Calculated properties

α-cristobalite SiO2(101) with 4.9 single silanols per nm², adsorbed product of the step O-H* + SiMe3(NC4H8) → O-SiMe2(NC4H8)* + CH4, coverage 0.61 per nm² / r2SCAN on r2SCAN+rVV10 geometries (remark: the product may have lower forms) / ΔVL on adsorption with respect to the adsorbate-free substrate: -0.65 eV
monoclinic HfO<sub>2</sub> in No. 14, Zr<sub>Hf</sub> center, charge -1, spin 1/2, about C1 symmetry, nucleus: O with 3 Hf at 2.12 to 2.24 Å and 1 Zr at 2.25 Å, 2.25 Å from the atom with the most spin / HSE06 / smallest-magnitude principal value of the ¹⁷O hyperfine tensor: 5.35 MHz / oxygen-17 hyperfine interaction tensor eigenvalue with the middle absolute value: 7.55 MHz / largest-magnitude principal value of the ¹⁷O hyperfine tensor: -11.1 MHz / core spin-polarisation contribution to A<sub>iso</sub>(¹⁷O): 2.81 MHz
bare ruthenium(0001), reaction [C4H9S]* + SiH3(NiPr2) → NiPr2* + [C4H9S]SiH3 (SiH3(NiPr2) = (diisopropylamino)silane) at a full inhibitor layer of butanethiol (bound by BuSH → C4H9S* + ½ H2; 5.7 per nm²), in-plane cell area 1.57 nm², pressure of the gas 10 Pa / transition-state theory on optB88-vdW//r2SCAN+rVV10 (remark: not checked against measurements; from a constrained structure, not a true saddle; with estimated vibrations) / log10 of the rate constant from the adsorbed state in s⁻¹ at 250 °C: -51.6
Cl on O's site in amorphous InGaZnO4, mean over sites, Fermi level at the conduction band minimum, against ½Cl2 and ½O2 / HSE06 (remark: a learned potential made the glass; not checked against measurements; some of its traps are shallow in r2SCAN, and may ionise in a larger cell) / charged-state formation energy (q = -1): 3.18 eV